Simulation summary

According to DFT (PBEsol), FeCoPtNi (No. 47) (+1% uniaxial deformation along [010]) has a longest center-to-vertex distance in the Co coordination polyhedron of 2.587 Å and a ⟨ε$_{⊥}$⟩ of -0.372 %.